DFT results

clean rutile GeO₂(110) surface, top Ge atom (originally bonded to 5 O) carrying 2 hfac (the surface has 2 H on its O atoms), cell area 1.43 nm²
functional: r2SCAN+rVV10
remark: a state may be metastable; sensitive to the slab's thickness
Bader charge of the Ge atom: 2.60 e
total Bader charge of the ligands: -1.35 e
outward displacement of the Ge atom: 1.78 Å
length of the Ge atom's shortest bond to the surface: 1.86 Å
number of the Ge atom's remaining bonds to the surface: 3